Computed values

interstitial O2 in amorphous Ga-Zn-O (Ga:Zn = 1:2), EF = E_CBM, with respect to O2(g) by HSE06 (remark: a learned potential made the glass; not checked against measurements, and a related check on crystals missed; without dispersion) => standard deviation among sites neighboring voids of the formation energy of the defect with charge 0 0.33 eV, standard deviation among sites neighboring voids of the formation energy of the defect with charge -1 0.39 eV, standard deviation among sites neighboring voids of the formation energy of the defect with charge -2 0.37 eV
interstitial O2 in amorphous In-Ga-O (In:Ga = 3:1), EF = E_CBM, with respect to O2(g) by DD-PBE0 (remark: a learned potential made the glass; not checked against measurements, and a related check on crystals missed; without dispersion) => standard deviation among sites neighboring voids of the formation energy of the defect with charge 0 0.24 eV, standard deviation among sites neighboring voids of the formation energy of the defect with charge -1 0.31 eV, standard deviation among sites neighboring voids of the formation energy of the defect with charge -2 0.24 eV
interstitial O2 in amorphous Ga-Zn-O (Ga:Zn = 5:1), EF = E_CBM, with respect to O2(g) by HSE06 (remark: a learned potential made the glass; not checked against measurements, and a related check on crystals missed; without dispersion) => standard deviation among sites neighboring voids of the formation energy of the defect with charge 0 0.25 eV, standard deviation among sites neighboring voids of the formation energy of the defect with charge -1 0.38 eV, standard deviation among sites neighboring voids of the formation energy of the defect with charge -2 0.32 eV